formula, space group, case, functional, result
intermetallic LaRhBi, Pnma, -, r2SCAN+rVV10, net spin moment 0.0 μ_B/atom
"Si: silicon with 1 C and 2 Si added, structure 5b0747", -, -, PBEsol, ΔE vs. initial structure 1.08 eV
PbCuI3 (lead copper iodide), C2/m, -, r2SCAN+rVV10, V/N 37 A^3/atom
ThGe2 (thorium germanide), P6/mmm, (10-11) facet, r2SCAN+rVV10, surface energy σ 0.9 J/m^2